First-principles data

ωB97M-V//PBE0-D3(BJ) predicts that the gas-phase reaction Ir(hfac)(CO)2 → Ir(CO)2 + hfac (hfac: hexafluoroacetylacetonate) (remark: not checked against measurements; spin-orbit coupling is treated only roughly) has a reaction enthalpy at 298 K of 434.6 kJ/mol. PW6B95-D3(BJ)//ωB97X-D3(BJ) predicts that the ligand redistribution BCl3(g) + BH3(g) → BHCl2(g) + BH2Cl(g) (remark: not checked against measurements) has a reaction enthalpy at 298 K of -28.5 kJ/mol. r2SCAN-D4//PBE0-D3(BJ) predicts that the gas-phase reaction TaF4(OiPr) → TaF4(OH) + propene (remark: not checked against measurements) has a reaction enthalpy at 298 K of 82.5 kJ/mol. CCSD(T)//PBE0-D3(BJ) predicts that the gas-phase reaction SiMe2(OMe)2 + HF → SiMeF(OMe)2 + CH4 has a reaction enthalpy at 298 K of -158.3 kJ/mol. ωB97M-V//ωB97X-D3(BJ) predicts that the abstraction RhF6(g) + SiH3(g) → RhF5(g) + SiH3F(g) (remark: this method missed its lab check on transition metals' reaction enthalpies) has a reaction enthalpy at 298 K of -481.8 kJ/mol, a Gibbs energy of reaction at 100 °C and 1 bar of -491.8 kJ/mol, a Gibbs energy of reaction at 200 °C and 1 bar of -494.1 kJ/mol, a Gibbs energy of reaction at 300 °C and 1 bar of -496.3 kJ/mol and a Gibbs energy of reaction at 400 °C and 1 bar of -498.4 kJ/mol. PW6B95-D3(BJ)//ωB97X-D3(BJ) predicts that the gas-phase ligand exchange MoH2Cp2 + Al(CH3)3 → MoH2(CH3)Cp + Al(CH3)2Cp (remark: not checked against measurements) has a reaction enthalpy at 298 K of 237.4 kJ/mol. CCSD(T)//PBE0-D3(BJ) gives the gas-phase reaction P(NMe2)3 → PH(NMe2)2 + MeN=CH2 (remark: not checked against measurements) a reaction enthalpy at 298 K of 110.8 kJ/mol. ωB97M(2)//PBE0-D3(BJ) predicts that the gas-phase reaction SnH3(vinyl) → SnH2 + C2H4 (remark: not checked against measurements) has a reaction enthalpy at 298 K of 61.9 kJ/mol. r2SCAN-D4//ωB97X-D3(BJ) gives the gas-phase insertion RhCl3 + SiH2 → Rh(SiH2Cl)Cl2 (remark: the same calculation in ωB97M-V missed its lab check on transition metals' reaction enthalpies; a ground state's spin is unsure) a reaction enthalpy at 298 K of -423.9 kJ/mol. CCSD(T)//PBE0-D3(BJ) gives the gas-phase reaction AlMe2(OEt) → AlMe2(OH) + C2H4 (remark: not checked against measurements) a reaction enthalpy at 298 K of 46.3 kJ/mol. ωB97M(2)//PBE0-D3(BJ) predicts that the gas-phase reaction La(Me-amd)3 + H2O → La(OH)(Me-amd)2 + HMe-amd (Me-amd: N,N'-dimethylacetamidinato) (remark: not checked against measurements) has a reaction enthalpy at 298 K of 8.9 kJ/mol. r2SCAN-D4//PBE0-D3(BJ) predicts that the gas-phase reaction SiMe3(NMe2) + NH3 → SiMe2(NH2)(NMe2) + CH4 has a reaction enthalpy at 298 K of -67.2 kJ/mol. PBE0-D3(BJ)//ωB97X-D3(BJ) predicts that the gas-phase reaction between WO2Cl2 and SiH2Cl2 yielding the addition product WO(SiH2ClO)Cl3 (remark: not checked against measurements) has a reaction enthalpy at 298 K of -60.8 kJ/mol. r2SCAN-D4//ωB97X-D3(BJ) gives the ligand redistribution AlH(CH3)2(g) + AlCl3(g) → AlH(CH3)Cl(g) + Al(CH3)Cl2(g) (remark: not checked against measurements) a reaction enthalpy at 298 K of -30.8 kJ/mol. PW6B95-D3(BJ)//ωB97X-D3(BJ) gives the gas-phase silylation WOCl4 + SiH4 → WO(SiH3)Cl3 + HCl (remark: not checked against measurements) a reaction enthalpy at 298 K of 66.6 kJ/mol. PW6B95-D3(BJ)//ωB97X-D3(BJ) predicts that the ligand redistribution MoF6(g) + BCl3(g) → MoClF5(g) + BCl2F(g) (remark: not checked against measurements) has a reaction enthalpy at 298 K of -37.6 kJ/mol.